| crystal | symmetry | theory | result |
|---|---|---|---|
| Y2Sc4Ge3O2 | I4/mmm | DFT-r2SCAN | ρλ along the worst axis 92.1 ×10⁻¹⁶ Ω m²; charge-current spin polarization P_j 20 % |
| Bi1 Pt2 Te3 | P-3m1 | r²SCAN+rVV10 | partial DOS of Bi 6s states at E_F per eV and Bi atom 0.024; partial DOS of Bi 6p states at E_F per eV and Bi atom 0.85; partial DOS of Pt 5d states at E_F per eV and Pt atom 0.20; partial DOS of Te 5s states at E_F per eV and Te atom 0.029; partial DOS of Te 5p states at E_F per eV and Te atom 0.31 |
| Au4 Ga3 Sn3 | P3m1 | DFT-r2SCAN | tin 5s occupation number per atom 1.6; mean energy of the filled tin 5s states measured from the Fermi level -7.16 eV; tin 5p occupation number per atom 2.5; mean energy of the filled tin 5p states measured from the Fermi level -3.65 eV |
| Ga2 K3 Sb2 | Immm | r²SCAN+rVV10 | potassium 3p occupation number per atom 6.0; mean energy of the filled potassium 3p states measured from the Fermi level -15.14 eV; gallium 4s occupation number per atom 1.2; mean energy of the filled gallium 4s states measured from the Fermi level -6.94 eV; gallium 4p occupation number per atom 2.3; antimony 5s occupation number per atom 1.6 |
| K2TlUCl8 | P2/m | r²SCAN+U | nearest-neighbour U–Cl distance 2.53 angstrom; nearest-neighbour K–Cl distance 2.95 angstrom; nearest-neighbour Tl–Cl distance 2.97 angstrom |
| Hf1 Ir6 Ti1 | P4/mmm | DFT-r2SCAN | density of states at the Fermi level with spin-orbit coupling 0.70 per eV per atom; cohesive energy per atom with spin-orbit coupling (SOC) 6.93 eV per atom |
| Al2VO5 | Cmcm | r²SCAN+U | V local moment 0.79 μB |
| As3 Li1 Si2 | Cc | DFT-r2SCAN | silicon 3p occupation number per atom 2.4; arsenic 4s occupation number per atom 1.6; arsenic 4s band centre (filled states only, valence band top at zero) -10.86 eV; arsenic 4p occupation number per atom 3.8; arsenic 4p band centre (filled states only, valence band top at zero) -2.93 eV |
| Sb5 Sr1 | C2/m | r²SCAN+rVV10 | average Sr Bader charge 1.40 e; average Sb Bader charge -0.28 e |
| Mg3 N6 Nb1 Zr2 | C2/m | DFT-r2SCAN | free-carrier plasma energy without interband screening 3.13 eV; minimum unscreened plasma energy over polarizations 2.31 eV; lowest plasmon energy ħω_pl 1.36 eV; optical transparency window width ΔE above the plasmon 1.24 eV; percentage of solar radiation absorbed by an opaque slab 69 %; daylight transmittance of a 10 nm film 83 % |
| Al1 Pd1 Pt1 | Pnma | DFT-r2SCAN | palladium 4d occupation number per atom 9.3; mean energy of the filled palladium 4d states measured from the Fermi level -3.44 eV; platinum 5d occupation number per atom 9.1; mean energy of the filled platinum 5d states measured from the Fermi level -3.61 eV; aluminum 3p occupation number per atom 2.1; mean energy of the filled aluminum 3p states measured from the Fermi level -4.46 eV |
| Sn4 Ti5 | P63/mcm | DFT-r2SCAN | ρλ along the worst axis 30.3 ×10⁻¹⁶ Ω m²; charge-current spin polarization P_j 4 % |
| Al2 Se5 Sn2 | C2/m | r²SCAN+rVV10 shifted to the HSE06 gap | calculated offset of the absorption onset above the band gap 0.60 eV; lowest photon energy with direct absorption coefficient α_dir ≥ 10 μm⁻¹ 1.98 eV; 589 nm absorption coefficient due to k-conserving transitions 14 per μm; ideal solar cell efficiency for a 0.5 μm thick absorber with direct absorption only 17.1 % |
| Co3 Mn2 Zn3 | Pmmm | DFT-r2SCAN | density of states at the Fermi energy 0.29 per eV per atom |
| Ag3 Cl12 Li4 Rb1 | Im-3 | DFT-r2SCAN | magnetic moment per atom 0.1 μB per atom |
| Ba2 O4 Tc1 | I4/mmm | DFT-r2SCAN | formation energy -2.6 eV per atom |